First-principles data

| compound | space group | method | atomic volume [Å3/atom] |
|---|---|---|---|
| RbNa2SbSeS3 | Cm | r2SCAN+SOC | 29.0 |
| cubic Na2LiMoF6 | Fm-3m, No. 225 | HSE06 | 12.8 |
| tetragonal Ti3CoRh2 | P4/mmm, No. 123 | HISS | 14.4 |
| tetragonal VCuAl2 | P4/mmm, No. 123 | HSE06 | 13.5 |